Computed values

According to r²SCAN, S on Si's site next to interstitial O in diamond cubic Si (Fd-3m) (charge +2) (remark: such values missed their lab check; one k-point can split like atoms by about 0.3 eV; the frozen core may make Si's shifts 10 to 20% too large) has an initial-state Si 2p BE shift vs. the perfect crystal (avg. of 2 atoms, 3.8 Å from defect center) of 0.29 eV, an initial-state Si 2p BE shift vs. pristine bulk (one atom, 4.5 Å from defect center) of 0.62 eV, a silicon 2p initial-state core-level shift (CLS) in binding energy with respect to the pristine crystal, for the one atom with the lower value among 2 inequivalent types 4.7 Å from the center of the defect of 0.29 eV, an initial-state Si 2p core-level binding energy shift relative to the pristine crystal for an atom 4.7 Å from the defect center (higher value of 2 inequivalent site types at that distance) of 0.65 eV and an initial-state Si 2p BE shift vs. pristine bulk (one atom, 5.1 Å from defect center) of 0.57 eV.
According to r²SCAN, the 13 O atoms (those within 4 Å of the defect) at an O vacancy (charge 0; the missing O was bonded to 3 Ga; nearest metals Ga at 1.6 Å, Ga at 1.7 Å, Ga at 2.4 Å, Ga at 2.8 Å and Ga at 3.2 Å) in a-InGaZnO (In:Ga:Zn = 1:4:1) (remark: not checked against measurements; a learned potential made the glass) has an average initial-state O 1s core-level binding energy shift relative to the same atoms in the defect-free structure of 0.01 eV.
According to transition-state theory on optB88-vdW//r²SCAN+rVV10 (no better than guessing on published processes), the initial uptake of bis(cyclopentadienyl)dimethylhafnium with no inhibitor on bare platinum(111) versus amorphous SiO2, OH coverage 4.1 nm⁻² (gas-phase precursor at a pressure of 10 Pa) (remark: r2SCAN+rVV10 missed its lab check on sticking probabilities; first steps on ideal surfaces, not a film's selectivity; one patch of a glass that a learned potential made; the slab has a lower form; this approach missed its lab check on selectivity; uptake on Pt(111) may be too high) has a log10 uptake rate on Pt(111) minus log10 uptake rate on SiO2 at 150 °C of 0.0, a log10 uptake rate on Pt(111) minus log10 uptake rate on SiO2 at 250 °C of 0.0 and a log10 uptake rate on Pt(111) minus log10 uptake rate on SiO2 at 350 °C of 0.0.
At the harmonic transition-state theory on r²SCAN+rVV10//rev-vdW-DF2 level, the fragmentation of adsorbed TiCl4 into adsorbed TiCl3 and one chlorine adatom on the Si-terminated (111) face of C54 TiSi2 precovered with titanium at an areal density of 17.6 atoms/nm² (in-plane cell area 1.36 nm²) (remark: the same calculation in rev-vdW-DF2 missed its lab check on clean surfaces' barriers; it may split as it lands; the program warned about an electronic state; may be too fast, as any rise to the separated fragments isn't counted) shows a log10(k_f/s⁻¹) at 200 °C of 10.0, a log10(k_f/s⁻¹) at 300 °C of 10.5 and a log10(k_f/s⁻¹) at 400 °C of 10.9.